MnGeTe₃ [R3̄], sheet, 2 monolayers by mBEEF → workfunction 5.25 eV
In₅NAs₃Sb [R3m], substitutional selenium on the antimony site (SeSb), 1 of 4 replaced by r²SCAN+SOC (remark: doubtful: it includes the strain energy of another functional's geometry) → substitution energy E_sub -1.12 eV
SnGe3O8 [P2/m], Zr substituting for Sn, 1 in 4 by HSE06 → calculated widest DOS gap near the Fermi level E_F 3.478 eV, calculated E_LUMO − E_HOMO 3.478 eV
Ti₂RhPtCu₂Al₂ [P4̄m2], substitutional silver on the platinum site (AgPt), 1 of 4 replaced by BEEF-vdW → density of states within about 0.4 eV of the Fermi energy 0.547 states/eV per atom
Sr₃RhIn₃Sn₂ [P31m], neutral vacant strontium site (VSr), 27-site supercell by r2SCAN (remark: doubtful: the average over energy may be far from the value at the Fermi level itself, and can even change the other way) → density of states within about 0.4 eV of the Fermi energy 0.542 states/eV per atom
LiCd2InTe4 [I-42m], Mg substituting for In, 1 in 4 by PBEsol → calculated widest DOS gap near the Fermi level E_F 1.187 eV, calculated E_LUMO − E_HOMO 0.000 eV
NbNi₂Te₂Se [P2₁/m], sheet, 1-layer-thick film by r²SCAN+rVV10 → density of states within about 0.2 eV of the Fermi energy 0.414 states/eV per atom
Y₂H₂BrI₃ [P3m1], neutral argon at an interstitial site (Arᵢ), 32-site supercell by r²SCAN+D3(BJ) → largest displacement magnitude among host-lattice atoms 0.346 Å
C11b Cr₂Al [I4/mmm], substitutional silicon on the chromium site (SiCr), 1 of 18 replaced by r2SCAN → lattice parameter along the a axis 2.928 Å, unit cell dimension c 8.648 Å, average of the 4 shortest interatomic distances from the doping site 2.449 Å, volume change per atom 0.094 %
In₃Ga₂P₅ [Cm], substitutional cadmium on the indium site (CdIn) (site 1 of 3), 1 of 9 replaced by HSE06 → calculated widest DOS gap near the Fermi level E_F 1.639 eV, calculated E_LUMO − E_HOMO 0.000 eV
KRbAsOF₅ [Imm2] by PBEsol → transverse elastic wave velocity in the polycrystal 1.552 km/s, Debye temperature derived from elastic moduli 202.7 K
Pd5Cu3 [Cmmm], Au substituting for Cu (next to 2 Cu and 10 Pd), 1 in 12 by PBEsol → density of states within about 0.4 eV of the Fermi energy 0.956 states/eV per atom